Within r²SCAN, the (110) surface of Sc3Pd2 [P4/mmm] (6.9 Å film) is found to have a surface energy σ of 1.21 J m-2.
Within GGA-PBEsol, the (100) facet of AlBaMgPt₂ [I4̄m2] (8.6 Å film) is found to have a surface energy σ of 1.01 J m-2.
Within WC, the (001) facet of Bi₂CaO₄ [C2/m] (12.2 Å film) (remark: doubtful: it includes the strain energy of another functional's geometry) is found to have a surface energy σ of 0.33 J m-2.
Within r²SCAN, the (001) facet of Au₂Cu [I4/mmm] (5.7 Å film) is found to have a surface energy σ of 0.85 J m-2.